Calculated properties

RPBE-D3//r2SCAN+rVV10 gives Ti(NMe2)4 adsorbed on Si(100)-(2×1), with one Cl on each dimer atom (associative (non-dissociative) adsorption at 0.85 nm⁻²) (remark: not checked against measurements; the gap nearly closes, so it's sensitive to the cell and method) an adsorption energy (negative if bound) of -0.54 eV.